Relaxed structures from a DFT study of Ti on In's site in InP (F-43m)

They can include metastable forms, forms that only their symmetry keeps from distorting, and reference structures, such as a clean host or a free molecule. Many lattices were held, and may come from another functional. Learned potentials proposed many of the starting structures, and made any amorphous part.

A supercell with the defect (107 In, 108 P and 1 Ti atoms, charge +1), relaxed in r2SCAN:
216
Lattice="0 0 17.7201 0 17.7203 0 -17.7203 0 0" pbc="T T T"
In -11.816 0.004 0.004
In -0.02 0.009 0.008
In -2.943 2.935 0.01
In -14.776 2.975 0.009
In -8.86 2.955 -0.002
In -17.702 5.896 0.011
In -5.905 5.903 0.004
In -8.859 8.861 0
In -2.951 8.858 0.003
In -11.814 11.816 0.002
In -5.906 11.813 -0.001
In 0 11.815 -0.002
In -14.769 14.767 0.004
In -8.862 14.765 0.001
P -10.334 1.476 1.476
P -4.437 1.48 1.479
P -13.283 4.427 1.48
P -7.386 4.431 1.476
P -16.247 7.389 1.479
P -10.338 7.383 1.478
P -4.411 7.364 1.48
P -13.291 10.336 1.478
P -7.378 10.332 1.48
P -1.477 10.339 1.476
P -16.243 13.287 1.476
P -10.343 13.296 1.481
P -4.43 13.291 1.479
P -7.383 16.244 1.477
P -1.474 16.237 1.479
P -13.309 16.262 1.48
P -16.332 1.564 1.561
P -1.387 4.339 1.569
In -2.944 0.01 2.934
In -14.778 5.897 2.933
In -14.777 0.01 2.973
Ti -17.718 2.949 2.956
In -11.801 2.952 2.953
In -5.919 2.954 2.954
In -8.859 5.908 2.954
In -2.943 5.898 2.973
In -11.823 8.853 2.953
In -5.898 8.851 2.955
In 0 8.873 2.953
In -14.765 11.814 2.953
In -8.862 11.814 2.954
In -2.954 11.814 2.953
In -11.823 14.776 2.955
In -5.9 14.775 2.952
In 0.002 14.754 2.955
In -8.86 17.718 2.955
P -1.393 1.564 4.343
P -16.332 4.345 4.343
P -13.284 1.48 4.427
P -7.386 1.476 4.431
P -10.335 4.431 4.431
P -4.436 4.428 4.427
P -13.309 7.364 4.427
P -7.383 7.383 4.429
P -1.474 7.391 4.427
P -16.243 10.34 4.431
P -10.343 10.331 4.427
P -4.429 10.337 4.429
P -13.291 13.291 4.429
P -7.378 13.296 4.427
P -1.478 13.288 4.431
P -16.247 16.238 4.427
P -10.338 16.244 4.429
P -4.412 16.261 4.427
In -17.703 0.011 5.897
In -5.905 0.004 5.903
In -14.777 2.935 5.897
In -8.859 2.954 5.908
In -2.944 2.973 5.899
In -11.814 5.905 5.905
In -5.911 5.911 5.911
In -0.019 5.898 5.897
In -14.769 8.86 5.902
In -8.862 8.86 5.905
In -2.959 8.864 5.911
In -11.814 11.813 5.906
In -5.907 11.815 5.906
In 0.002 11.815 5.908
In -14.763 14.763 5.912
In -8.86 14.766 5.905
In -2.951 14.768 5.904
In -11.81 17.714 5.911
P -16.246 1.479 7.389
P -10.338 1.478 7.382
P -4.411 1.48 7.365
P -13.309 4.427 7.364
P -7.382 4.429 7.383
P -1.473 4.427 7.39
P -16.246 7.365 7.365
P -10.34 7.381 7.381
P -4.431 7.384 7.384
P -13.293 10.333 7.38
P -7.384 10.337 7.382
P -1.476 10.337 7.383
P -16.244 13.291 7.382
P -10.337 13.29 7.382
P -4.427 13.294 7.38
P -13.29 16.243 7.384
P -7.38 16.246 7.381
P -1.474 16.262 7.365
In -8.859 0 8.86
In -2.951 0.003 8.859
In -11.823 2.953 8.852
In -5.898 2.955 8.852
In 0 2.953 8.873
In -14.769 5.903 8.86
In -8.862 5.905 8.86
In -2.959 5.911 8.863
In -11.815 8.86 8.859
In -5.908 8.863 8.862
In -0.003 8.852 8.851
In -14.766 11.813 8.859
In -8.86 11.815 8.861
In -2.954 11.816 8.862
In -17.718 14.775 8.851
In -11.812 14.764 8.861
In -5.906 14.767 8.861
In -14.761 17.716 8.864
P -13.291 1.477 10.336
P -7.378 1.479 10.332
P -1.477 1.476 10.339
P -16.243 4.431 10.34
P -10.342 4.426 10.331
P -4.429 4.429 10.337
P -13.293 7.38 10.333
P -7.384 7.382 10.337
P -1.476 7.383 10.336
P -16.246 10.332 10.332
P -10.338 10.336 10.336
P -4.429 10.337 10.337
P -13.292 13.29 10.338
P -7.383 13.291 10.336
P -1.473 13.296 10.331
P -16.244 16.244 10.336
P -10.337 16.245 10.337
P -4.427 16.247 10.333
In -11.814 0.002 11.815
In -5.906 -0.001 11.813
In -14.765 2.953 11.813
In -8.862 2.954 11.814
In -2.955 2.953 11.813
In -11.813 5.906 11.812
In -5.908 5.907 11.815
In 0.001 5.908 11.814
In -14.766 8.859 11.813
In -8.86 8.861 11.814
In -2.954 8.862 11.816
In -11.813 11.813 11.813
In -5.908 11.814 11.813
In -0.001 11.814 11.814
In -14.768 14.767 11.814
In -8.859 14.765 11.814
In -2.953 14.766 11.812
In 0 17.718 11.814
P -16.243 1.476 13.287
P -10.343 1.48 13.296
P -4.429 1.479 13.29
P -13.291 4.429 13.291
P -7.378 4.427 13.296
P -1.478 4.431 13.287
P -16.245 7.383 13.291
P -10.337 7.382 13.29
P -4.427 7.38 13.293
P -13.292 10.338 13.29
P -7.383 10.336 13.291
P -1.473 10.331 13.296
P -16.246 13.296 13.296
P -10.339 13.291 13.291
P -4.428 13.29 13.29
P -13.293 16.246 13.293
P -7.384 16.245 13.29
P -1.476 16.244 13.291
In -14.769 0.004 14.766
In -8.862 0 14.765
In -11.823 2.955 14.776
In -5.9 2.952 14.775
In 0.001 2.955 14.753
In -14.763 5.912 14.763
In -8.86 5.906 14.765
In -2.951 5.905 14.768
In -17.718 8.851 14.775
In -11.812 8.861 14.763
In -5.905 8.861 14.766
In -14.768 11.815 14.767
In -8.859 11.814 14.765
In -2.953 11.812 14.766
In -11.814 14.768 14.768
In -5.909 14.764 14.764
In -0.002 14.776 14.775
In -2.959 17.715 14.761
P -7.383 1.477 16.244
P -1.475 1.48 16.236
P -16.247 4.428 16.237
P -10.338 4.429 16.244
P -13.29 7.384 16.242
P -7.38 7.381 16.246
P -16.245 10.336 16.244
P -10.337 10.338 16.245
P -4.427 10.333 16.246
P -13.293 13.294 16.246
P -7.384 13.29 16.245
P -1.476 13.291 16.244
P -10.34 16.247 16.246
P -4.431 16.243 16.242
P -13.31 1.48 16.262
P -4.411 4.427 16.262
P -1.473 7.364 16.263
P -16.246 16.262 16.262
In -11.81 5.911 17.714
In -14.761 8.865 17.715
In -2.959 14.762 17.714
In -5.911 17.715 17.714
